ligand loss from adsorbed Mo(N(CH₃)₂)4 to adsorbed Mo(N(CH₃)₂)3 plus adsorbed N(CH₃)₂ on the (321) face of molybdenum precovered with 13.2 O per nm², 1.67 nm² cell by rev-vdW-DF2 (remark: the layer has a lower arrangement that the search missed) → d(Mo–N) at the transition state for the bond being cleaved 2.56 Å, magnitude of the imaginary frequency at the transition state in the rigid-slab approximation 131 cm^-1, net Bader charge of the adsorbate at the transition state 0.32 e, ZPE difference between transition state and initial state -0.03 eV
Si2Cl6 adsorbed on Si-terminated NbSi2(10-12) precovered with 7.8 Cl per nm², 1.53 nm² cell by rev-vdW-DF2 (remark: this method missed its lab check on clean surfaces; the surface itself rearranges; the layer rearranges into a lower form than its reference) → adsorption energy (negative values indicate binding) -0.44 eV, adsorption energy difference from the bare surface (positive if weaker) 0.08 eV
CH₄ on fluorinated MgO(111) carrying 13.1 bridge-bonded F per nm², coverage 1.09 per nm², intact by r2SCAN+rVV10 → net QTAIM charge of the adsorbate 0.01 e, E_vac(after adsorption) − E_vac(before adsorption) 0.00 eV
amorphous Ga-Zn-O with Ga:Zn = 1:5, H atom (neighbours Ga at 1.67 Å (which has 3 O), Zn at 1.93 Å (3 O), Zn at 2.12 Å (3 O); nearest O at 2.81 and 2.82 Å) at an O vacancy holding one H (charge +1; as H on metal; the missing O was bonded to 1 Ga and 2 Zn; nearest metals Ga at 1.7 Å, Zn at 1.9 Å, Zn at 2.1 Å, Ga at 3.2 Å and Zn at 3.2 Å) by HSE06 on r2SCAN geometries (remark: such values missed their lab check, which had only other elements; a learned potential made the glass) → C_Q(²H) 0.061 MHz, asymmetry parameter η of the electric field gradient tensor 0.40
cubic scandium sesquioxide [Ia3̄], Ar interstitial migration, path: the lowest for long-range travel, charge 0 by HSE (remark: not checked against measurements) → activation barrier for hopping 2.82 eV, ΔV_m (> 0 if the migration barrier rises under compression) 1.6 Å3, rate of change of the diffusion barrier with equibiaxial tensile strain in the (001) plane, lowest value over orientations -106 meV/%, dE_m/dε for in-plane biaxial strain, (001) plane (ε > 0 in tension, max. over orientations) 84 meV/%, lowest (signed) strain coefficient of the migration energy among orientations, under uniaxial tension along [110] -87 meV/%, highest change in migration barrier per unit tensile strain over all orientations, uniaxial stress along [110] 109 meV/%
clean Ir(111) surface, surface Ir atom (bonded to H and 9 Ir; 0.1 Å above the adsorbate-free surface's top heavy atom) beside the adsorbed product of the step OH* → O* + H* (earlier: OH is adsorbed alone), coverage 0.98 per nm² by r2SCAN on r2SCAN+rVV10 geometries (remark: the product may have lower forms) → Bader atomic charge q(Ir) in the electronic ground state -0.03 e, QTAIM charge of Ir in the presence of the core hole, including the hole's charge -0.22 e
ferroelectric orthorhombic hafnium(IV) oxide, N-Y pair (N_O–Y_Hf), in its lowest form at each charge by HSE (remark: not checked against measurements) → formation energy relative to the unstrained crystal at -1.5% hydrostatic volume strain, charge +2, Fermi energy at the valence band edge 245 meV, formation energy relative to the unstrained crystal at +1.5% hydrostatic volume strain, charge +2, Fermi energy at the valence band edge -250 meV, strain-induced shift in formation energy under -2% in-plane biaxial strain on (001), q = +2, E_F = E_VBM 537 meV, strain-induced shift in formation energy under +2% in-plane biaxial strain on (001), q = +2, E_F = E_VBM -537 meV, ΔE^f (q = +2, E_F = E_v, σ ∥ [100], ε = -1%) 52 meV, ΔE^f (q = +2, E_F = E_v, σ ∥ [100], ε = +1%) -56 meV
SiI₄(ads) on bare cubic-phase TaN(100), distorted, coverage 0.65 per nm², intact by r2SCAN+rVV10 (remark: partly dissociated, with a bond stretched by over 18%; the thin slab distorts; the surface is metastable, as it has a lower form; at best metastable, as a reacted form is lower in r2SCAN+rVV10) → distortion energy of the surface on adsorption 1.08 eV, E(adsorbate in adsorbed geometry) − E(relaxed free adsorbate) 4.62 eV, interaction energy of the strained adsorbate and surface in the distortion/interaction analysis -10.88 eV, non-local dispersion part of the adsorption energy -0.97 eV, ΔE_ZPE on adsorption -0.01 eV, highest adsorbate harmonic frequency 693 cm^-1
the reaction Al(CH3)2Cl* → Al(CH3)2* + Cl* on Al-terminated γ-TiAl(110) precovered with 17.5 Al per nm², 1.37 nm² cell by RPBE//rev-vdW-DF2 (remark: an adsorbed state may be short-lived) → barrier height from the adsorbed reactant to the transition state 0.30 eV
diffusion of the pair of substitutional Cl and a vacancy on Co sites along the Σ11 (113)[1-10] symmetric tilt grain boundary in fluorite CoSi2 by RPBE (remark: not checked against measurements; a path might leave an antisite behind; a lower path may exist) → E_m along [11̄0] 3.24 eV, E_m along [332̄] 3.74 eV, minimum migration barrier over directions, relative to the bulk value 0.88 eV, migration barrier in the easiest direction minus the bulk's, plus the segregation energy -1.26 eV
polar o-phase (Pca21) Hf₀.₅Zr₀.₅O₂ (111) layer between two grounded Pt (111) contacts, 6 cation planes thick, ordered alloy, fcc Pt strained to fit the film, abrupt single-domain model, polarization counted from cubic fluorite, with 1/2 H added for each outermost cation at its top interface, at the bottom electrode by PBEsol on r2SCAN+rVV10 geometries (remark: the same calculation in r2SCAN+rVV10 missed its lab check; an electrode reconstructed; includes any change in the interface's bonding) → change in the interfacial barrier E_C − E_F on ferroelectric switching (P away from minus toward the electrode) 0.05 eV
Sn in place of one Al atom in the top plane of the Al-terminated NiAl(100) surface by rev-vdW-DF2 (remark: this method missed its lab check on pure metals; the clean slab may be magnetic) → E_sub (Sn replacing Al, solid α-Sn and solid Al references) -0.19 eV
α-cristobalite SiO₂(101) with a single-silanol density of 4.9 nm⁻², band of the Si-O stretch of O bonded to Ru and Si (mixed with the motion of the slab's own bonds; one mode per cell) at the reacting site after the step O-H* + Ru(EtCp)(dmpd) → O-Ru(dmpd)* + EtCpH (dmpd = 2,4-dimethylpentadienyl), 1.6 nm² cell by rev-vdW-DF2 (remark: the product may have lower forms) → mean bond length ⟨r⟩ of the stretching bonds 1.594 Å
anatase titanium(IV) oxide, Al-N pair (Al_Ti–N_O), charge +1, spin 1/2, about Cs symmetry, nucleus: Ti with 6 O at 1.82 to 2.16 Å, 3.13 Å from the atom with the most spin by HSE → d-orbital spin population in the atom's PAW sphere 0.001 electrons
orthorhombic-phase Hf₀.₅Zr₀.₅O₂ layer contacted on both sides by W(001), with oxygen added at 6.0 atoms nm⁻², W atom (bonded to 2 O at 2.05 to 2.07 Å and 6 W at 2.69 to 3.23 Å; bonded to the added O; in the electrode's outer plane that the polarization points towards) at interstitial O (1.9 Å into the orthorhombic Hf0.5Zr0.5O2 from the electrode's outer plane that the polarization points towards) in a stack by PBEsol ΔSCF on r2SCAN geometries (remark: atoms' shifts narrowly missed their lab check; one small model of the interface; the stack has a lower, rebuilt form; includes a wider rearrangement of the stack) → W 4f chemical shift relative to the same atom in the absence of the defect 0.41 eV, W 4f binding-energy shift excluding final-state screening, vs. the same atom with no defect 0.41 eV, W 4f chemical shift due to final-state effects, relative to the same atom in the defect-free system 0.00 eV
molybdenum monocarbide [P6̄m2], Ga diffusion via vacancies, on Mo's site, paired with a vacancy of Mo by PBEsol on r2SCAN geometries (remark: not checked against measurements; the host rearranges differently round the pair and the lone vacancy) → solute–vacancy binding energy (positive = attractive) 0.98 eV
gas-phase reaction between SiBr₄ and SiF₂ yielding the insertion product SiBr₃SiBrF₂ by transition-state theory with Eckart tunneling on ωB97M-V//ωB97X-D3(BJ) (remark: this method missed its lab check on rates; may be far slower at low pressure) → log10 per-collision reaction probability (HPL, 100 °C) -14.6, log10 per-collision reaction probability (HPL, 200 °C) -12.6, log10 per-collision reaction probability (HPL, 300 °C) -11.3, log10 per-collision reaction probability (HPL, 400 °C) -10.3
clean Ta(110) surface, Cl atom (bonded to 3 Ta of the surface) of reacted ClF3 (split into Cl (on Ta) and 3 × F (on Ta)), coverage 0.81 per nm² by RPBE ΔSCF on r2SCAN+rVV10 geometries (remark: not checked against measurements; other products may be lower) → XPS chemical shift of Cl 2p3/2 vs. Cl bonded to 3 F in ClF₃(g) (adsorbate-free surface work function added) -8.13 eV
Al/Nb-substituted BaZrO₃ in the perovskite structure (1 Zr-site Al and 1 Zr-site Nb per 8 f.u.), lowest arrangement found, stress-free, space group Pm-3m by HSE06 on r2SCAN+rVV10 geometries (remark: not checked against measurements) → calculated energy band gap 3.98 eV
amorphous Ga-Zn oxide (Ga:Zn = 1:1), O atom (bonded to 1 Ga and 2 Zn; 3.50 Å from the defect) at an O vacancy with one H 2.2 Å away (charge -1; as H on metal; the missing O was bonded to 1 Ga and 3 Zn; the metals nearest to the vacant site are Zn at 1.5 Å, Zn at 1.9 Å, Zn at 2.1 Å, Ga at 2.3 Å and Ga at 3.4 Å) by HSE06 on r2SCAN geometries (remark: such values missed their lab check; a learned potential made the glass; the structure isn't a minimum in HSE06; metals trap two of the electrons) → ¹⁷O QCC (C_Q) 4.43 MHz
amorphous In-Ga oxide (In:Ga = 1:5), Ga atom (bonded to 4 O; 2.33 Å from the defect) at an O vacancy with two H 3.9 and 4.1 Å away (charge 0; as two H on metals; the missing O was bonded to 3 Ga; the metals nearest to the vacant site are Ga at 2.1 Å, Ga at 2.1 Å, Ga at 2.8 Å, Ga at 2.9 Å and Ga at 2.9 Å) by LAK on r2SCAN geometries (remark: such values missed their lab check; a learned potential made the glass; includes a lasting rearrangement of the glass; the sign means little, as η is near 1) → ⁷¹Ga NMR quadrupolar coupling parameter C_Q -22.7 MHz
elementary reaction SiCl₄* → SiCl₃* + Cl* on Si-terminated WSi₂(112) (tetragonal phase) at a preadsorbed Si coverage of 14.5 nm⁻², 1.24 nm² cell by r2SCAN+rVV10//rev-vdW-DF2 (remark: the same calculation in rev-vdW-DF2 missed its lab check on clean surfaces' barriers; an adsorbed state may be short-lived; the search may have missed a lower arrangement of the layer; the saddle is mainly another motion than the bond's breaking) → barrier height from the adsorbed reactant to the transition state 0.51 eV
amorphous In-Zn-O with In:Zn = 5:1, In atom (neighbours O at 2.05, 2.06, 2.15, 2.15 and 2.24 Å; nearest metal In at 3.20 Å; 2.44 Å from the defect) at an O vacancy (charge +2; the missing O was bonded to 2 In and 2 Zn; nearest metals Zn at 2.3 Å, In at 2.4 Å, In at 2.4 Å, Zn at 2.7 Å and In at 3.8 Å) by r²SCAN (remark: such values missed their lab check, which had only other elements; a learned potential made the glass) → ¹¹⁵In nuclear quadrupole coupling constant (C_Q) 360 MHz, asymmetry parameter η of the electric field gradient tensor 0.73
AlSc [Pm3̄m], Nb diffusion via vacancies, on Sc's site, paired with a vacancy of Sc by r²SCAN → Q_Bader(Nb), lowest-energy state -0.26 e, μ(Nb) in the lowest-energy state 0 μB, relaxation volume in the lowest-energy state -17.0 Å3, minimum Nb-Al distance in the ground state 2.83 Å, minimum Nb-Sc distance in the ground state 3.26 Å
a-Ga₂O₃, O atom (bonded to 3 Ga; 3.82 Å from the defect) at an O vacancy (charge 0; the missing O was bonded to 4 Ga; nearest metals Ga at 1.2 Å, Ga at 1.7 Å, Ga at 2.2 Å, Ga at 2.5 Å and Ga at 3.5 Å) by r²SCAN (remark: not checked against measurements; a learned potential made the glass; with the core hole its sign may differ) → O 1s BE shift (initial state only) vs. mean O BE of the defect-free film -0.29 eV, initial-state O 1s core-level shift (CLS) from the same atom's binding energy in the pristine structure -0.17 eV
sublimation 1/2 Nb2(OiPr)8(OMe)2(s) → NbC13H31O5(g), molecular crystal, space group P-1, 1 formula unit per primitive cell, hypothetical packing copied from the Ta analogue by rev-vdW-DF2 (remark: this method missed its lab check on differences between like compounds; this functional's sublimation energies depend on the pseudopotentials) → static sublimation energy without vibrational contributions 142.7 kJ/mol, latent heat of sublimation at 298 K 138.8 kJ/mol
polar orthorhombic (Pca21) HfO₂ with Sc on 12.5% of the cation sites and compensating vacancies on 3.12% of the O sites, (111) film at -2% biaxial strain, one quasi-random Hf28Sc4O62 cell, lowest unconstrained path found for polarization reversal in 32 formula units by GGA-PBEsol (remark: not checked against measurements) → switching barrier E_b 27.3 meV per formula unit
amorphous In-Zn oxide (In:Zn = 2:1), O atom (neighbours Zn at 1.91 Å (which has 4 O), Zn at 1.92 Å (4 O), In at 2.09 Å (5 O), Zn at 2.11 Å (5 O); 3.36 Å from the defect) at an O vacancy holding one H (charge -1; as H on metal; the missing O was bonded to 3 In; nearest metals In at 1.9 Å, In at 2.0 Å, In at 2.7 Å, Zn at 3.0 Å and Zn at 3.1 Å) by LAK ΔSCF on r2SCAN geometries (remark: not checked against measurements; a learned potential made the glass; it may ionize in a larger cell; metals trap two of the electrons, and in HSE06 such forms are almost never as stable as charge +1; without the cell's charged background, about 0.2 eV higher per unit of positive charge) → O 1s chemical shift in binding energy, referenced to the average of all O sites in the defect-free film -0.11 eV
In-Ga-Zn oxide (amorphous, 2:1:2 metal atomic ratio), nearest metal to an H on metal at an O vacancy holding two H (charge 0) by HSE06 ΔSCF on r2SCAN geometries (remark: not checked against measurements; a learned potential made the glass; most sites include a lasting rearrangement of the glass) → average Zn 2p binding energy shift for 4 sites occupied by Zn, with respect to the Zn average in the defect-free film 0.38 eV, lowest Zn 2p chemical shift from the mean zinc binding energy in the defect-free film (4 sites where the atom is zinc) -0.12 eV, highest zinc 2p binding-energy shift among the 4 sites occupied by zinc, with that element's mean in the defect-free film taken as zero 0.70 eV, 1σ scatter in ΔE_B(Zn 2p) over 4 sites where the atom is Zn 0.39 eV
yttrium monosilicide [Cmcm], Y randomly substituted for Si, 6.2 per 100 lattice sites, or 12% of the Si sites by GGA-PBEsol → ρ 4.66 g/cm3, ΔV/V_0 vs. the defect-free crystal with equal site count (uncertainty ≥ 0.5 percentage points) 5.4 %
cubic diamond (carbon), Sn-vacancy complex (Sn_C–V_C), net spin 1 μB at charge +1 and 2 μB at charge 0 by r²SCAN (remark: such values missed their lab check) → effective phonon frequency ħΩ for charge state +1 in the +1/0 configuration coordinate diagram 134 meV, relaxation energy in charge state 0, from the equilibrium geometry of charge state +1 0.03 eV, S_HR in charge state 0, from the geometry of charge state +1 0.19, effective phonon frequency ħΩ for charge state 0 in the +1/0 configuration coordinate diagram 135 meV, emission FWHM at 0 K for electron capture in charge state +1 0.14 eV
sublimation 1/2 In2(C7H16NO)2(tBu)4(s) → InC15H34NO(g) (C7H16NO has SMILES CC(C)(C)NCCC[O-]), molecular crystal, space group C2/c, 4 formula units per primitive cell, hypothetical packing copied from the Ga analogue, an ordered model of a disordered crystal by r2SCAN+rVV10//rev-vdW-DF2 (remark: the same calculation in rev-vdW-DF2 missed its lab check on differences between like compounds) → static sublimation energy without vibrational contributions 136.3 kJ/mol, enthalpy of sublimation at 298 K, estimated as the static sublimation energy minus 2RT 131.3 kJ/mol